DFT results

DFT-r2SCAN predicts that interstitial F in BaCu8P4 in I4/m has a binding energy (BE) of one additional F atom of 2.60 eV, a relaxation volume of one F interstitial of 13.7 Å3 and a net cell magnetic moment change ΔM for one added F atom of 0.00 μ_B.

DFT-r2SCAN predicts that orthorhombic Sc₃Ir in Pnma, no. 62 has a mass density of 6.35 g/cm3, an energy above the convex hull of competing phases of 36 meV/atom, a cohesive energy (E_coh) of 5.47 eV atom⁻¹ and an electronic density of states at the Fermi level N(E_F) of 0.59 per eV per atom.

r2SCAN+rVV10 gives triclinic Pr₁₂Si₅Se₂₈ in P1, no. 1 a mass density of 5.71 g/cm3 and an energy above the convex hull of competing phases of 4 meV/atom. Experiment gives Pr3Si1.25Se7 (alloy, hexagonal, P63) a density of 5.7899 g/cm³ (X-ray density).

DFT-r2SCAN gives the (100) surface plane of cubic calcium metatantalate a surface energy σ of 1.28 J/m².

the study of doping limits (r2SCAN+rVV10, against HSE06's band edges) predicts that monoclinic In₂ZrSe₃ in P2₁/m, no. 11 has an E_C − E_F at the n-type doping limit of -0.11 eV, a VBM-referenced Fermi energy at the hole-doping limit of -0.14 eV and a minimum of the electron and hole doping limits of -0.14 eV.

DFT-HSE06 gives Be2SnSiAs4 in I-4 a computed smallest direct band-gap energy E_g,dir of 1.69 eV and a computed band gap with SOC of 1.20 eV.

DFT-HSE06 predicts that tetragonal Zn₂GeSiP₄ in I4̄, no. 82 has a computed smallest direct band-gap energy E_g,dir of 2.09 eV, a computed band gap with SOC of 1.93 eV, a mass density of 3.76 g/cm3 and an energy above the convex hull of competing phases of 0 meV/atom.

DFT-r2SCAN predicts that 4Hb-TaS2 in P63/mmc has a mass density of 6.68 g/cm3, an energy above the convex hull of competing phases of 6 meV/atom, a cohesive energy (E_coh) of 5.82 eV atom⁻¹ and an electronic density of states at the Fermi level N(E_F) of 0.42 per eV per atom. Experiment gives TaS2 (phase not stated) a cohesive energy of 5.87 eV per atom. Experiment gives TaS2 (trigonal) a density of 7.16 g/cm³ (powder, x-ray diffraction).

DFT-r2SCAN predicts that orthorhombic La₃Cu₃In in Cmcm, no. 63 has a mass density of 7.09 g/cm3, an energy above the convex hull of competing phases of 34 meV/atom, a cohesive energy (E_coh) of 3.99 eV atom⁻¹ and an electronic density of states at the Fermi level N(E_F) of 0.87 per eV per atom.

DFT-r2SCAN gives Ra2SrOsO6 in Fm-3m a maximum local magnetic moment of 0.87 μ_B, a J_s of 0.00 T, a modulus of the electron spin polarization P(E_F) of 0.00 % and a FM stabilisation energy against the most favourable competing order of -7 meV per magnetic atom.

DFT-r2SCAN predicts that triclinic Pd₁₅WSe₃₂ in P1̄, no. 2 has a maximum local magnetic moment of 1.40 μ_B, a J_s of 0.00 T, a modulus of the electron spin polarization P(E_F) of 0.00 % and a FM stabilisation energy against the most favourable competing order of -5 meV per magnetic atom.

HSE06+MBD-FI (on r2SCAN+rVV10's structures) predicts that monoclinic GeSeS in P2₁/c, no. 14 (scheme: MBD-FI, parts: layers) has a HSE06 exfoliation energy per unit area with many-body dispersion (MBD-FI) of 11.1 meV/Å^2.

DFT-HSE06 gives SmAgZnP2 in P3m1 (remark: 4f levels left out) a computed smallest direct band-gap energy E_g,dir of 1.26 eV.

DFT-r2SCAN gives L12 PdCu3 in Pm-3m a ΔE_f of -0.10 eV atom⁻¹.

evGW0 from r2SCAN gives monoclinic LiLa(CN₂)₂ in P2₁/m, no. 11 a smallest direct gap from eigenvalue self-consistent GW0 of 5.66 eV.

an optimally tuned hybrid (PBE-based, with a spin-orbit correction) gives NaBiF6 in R-3 a computed energy difference ΔE_g between the smallest direct and fundamental band gaps using the optimally tuned (OT) hybrid of 0.03 eV.